Computed values

GGA-PBEsol run on Rb2H2S in C2/c, #15 finished: CBM effective mass = 0.58 mₑ
HSE run on LiSr2CuAs2 in P-6m2, #187 (remark: doubtful) finished: CBM effective mass = 0.13 mₑ
LDA run on MgCdHgTe3 in Cm finished: CBM effective mass = 0.06 mₑ
LAK run on CaCdC2N4 in R-3m, #166, (1,1) superlattice finished: CBM effective mass = 0.62 mₑ
MS1 run on copper(I) dicyanamide in Cmcm, #63 finished: CBM effective mass = 0.38 mₑ
MS2 run on Cs2PdPt2Se4 in Fmmm, #69 finished: CBM effective mass = 1.12 mₑ
r²SCAN run on Mg2YBiO6 in R3, #146 finished: CBM effective mass = 0.54 mₑ
optB88-vdW run on NaMgTlF4 in I4mm, #107 finished: CBM effective mass = 0.58 mₑ
mBEEF run on MgCu2SiSTe3 in Cm, #8 (remark: doubtful) finished: CBM effective mass = 0.20 mₑ
r²SCAN+D3(BJ) run on SrCa2F6 in P-31m finished: CBM effective mass = 0.58 mₑ
LDA run on YInSiGeO7 in P1, #1 finished: CBM effective mass = 0.41 mₑ
OFR2 run on magnesium orthogermanate in I-42m, #121 finished: CBM effective mass = 0.39 mₑ
r²SCAN run on Ba5SSe4 in Immm, #71 (remark: doubtful) finished: CBM effective mass = 0.43 mₑ
r²SCAN run on Cu2AlInW4O16 in C2, #5 finished: CBM effective mass = 1.61 mₑ
AM05+U run on SrZnTeO5 in C2/c finished: CBM effective mass = 0.36 mₑ
GGA-PBEsol run on BeLiAgGeS4 in I-4 finished: CBM effective mass = 0.43 mₑ
OFR2 run on MgCuP in P4/nmm (remark: doubtful: the gap is so narrow that the bands may be inverted) finished: CBM effective mass = 0.48 mₑ
HSE run on K2TiCl2I4 in C2/m, #12 (remark: doubtful) finished: CBM effective mass = 1.61 mₑ
HSE run on Cd2Hg3S3Se2 in Imm2 finished: CBM effective mass = 0.07 mₑ
OFR2 run on barium aluminum niobate in Fm-3m, #225 (remark: doubtful) finished: CBM effective mass = 1.02 mₑ
GGA-PBEsol run on Zr2CN4 in P-3m1 finished: CBM effective mass = 0.79 mₑ
MVS run on yttrium niobate in Cmmm, #65 finished: CBM effective mass = 0.90 mₑ
r²SCAN run on SnSi4C5 in Imm2 finished: CBM effective mass = 0.29 mₑ
r²SCAN run on BeMg3Te4 in Cm, #8 (remark: doubtful) finished: CBM effective mass = 0.44 mₑ
r²SCAN-L run on KRbLi2Cd2O4 in Cm, #8 finished: CBM effective mass = 0.32 mₑ
SCAN+rVV10 run on In2AlNP2 in I-4m2, #119 finished: CBM effective mass = 0.08 mₑ
WC run on SnN3Cl in P21/m, #11 finished: CBM effective mass = 0.65 mₑ
r²SCAN run on Cd3ZnSTe3 in Amm2, #38 finished: CBM effective mass = 0.10 mₑ
r²SCAN+rVV10 run on SnB2TiO6 in R-3 (remark: doubtful) finished: CBM effective mass = 2.02 mₑ
r²SCAN+D4 run on diindium pentatelluride in C2/m, #12 finished: CBM effective mass = 0.31 mₑ
r²SCAN run on Cs2LiOCl in P4/mmm, #123 finished: CBM effective mass = 0.41 mₑ
SCAN+rVV10 run on LaYO2BrI in Imm2 finished: CBM effective mass = 0.69 mₑ